{"compound": "ordered Sn₀.₅Ge₀.₅", "space_group": "P-3m1, trigonal", "system": "under 2 GPa", "method": "r2SCAN", "remark": "without LO-TO splitting", "highest-frequency Γ mode without LO–TO splitting [cm⁻¹]": 247}
{"compound": "TiAgSn", "space_group": "F-43m, cubic", "method": "PBEsol", "remark": "not the ground state", "formation energy from the elements [eV/atom]": 0.0}
{"compound": "InCu", "space_group": "P6₃/mmc, hexagonal", "system": "under 20 GPa", "method": "r2SCAN", "volume strain ε_V [%]": -14.81}
{"compound": "ordered Mg₀.₅Zn₀.₅O", "space_group": "P-4m2, tetragonal", "system": "under uniaxial strain of -2% in the [001] direction", "method": "r2SCAN", "atomic volume [A^3/atom]": 12}
{"compound": "PtPdSe4", "space_group": "C2/m", "system": "+0.75% biaxial strain in the (100) plane", "method": "rVV10", "remark": "without LO-TO splitting", "highest-frequency Γ mode without LO–TO splitting [cm⁻¹]": 208}
{"compound": "CsRhTe2", "space_group": "R-3m", "method": "HSE06", "formation energy from the elements [eV/atom]": -0.8}
{"compound": "Ca₄P₂O", "space_group": "I4/mmm, tetragonal", "method": "DD-RSH-CAM", "theoretical E_g [eV]": 2.3}
{"compound": "MgBi4O8", "space_group": "P-1", "system": "+1% biaxial strain in the (001) plane", "method": "r2SCAN+D3(BJ)-ATM", "strain-induced change in total energy [meV/atom]": 1.608, "direction-averaged in-plane stress σ_ip (positive for tension) [GPa]": 1.687}
{"compound": "Li₂LuBiTe₄", "space_group": "P2/m, monoclinic", "method": "rMS-RPBEl", "hole effective mass m_h* harmonically averaged over directions [m_e]": 0.278}
{"compound": "In2Te3", "space_group": "P21/m", "system": "on the lattice of Sc2Te3", "method": "PBEsol", "remark": "without LO-TO splitting", "highest-frequency Γ mode without LO–TO splitting [cm⁻¹]": 167}
{"compound": "VSeCl", "space_group": "C2/m, monoclinic", "method": "r2SCAN+D3(BJ)", "remark": "doubtful: it relaxed to a cell whose proportions differ from the given one's by over 8%", "atomic volume [A^3/atom]": 22}
{"compound": "Zn₄N", "space_group": "Pm-3m, cubic", "method": "r2SCAN", "lattice parameter a [Å]": 4.109, "D_calc [g/cm3]": 6.593, "mean nearest-neighbour (NN) spacing [Å]": 2.225, "avg. distance from Zn to its 2 NNs [Å]": 2.267}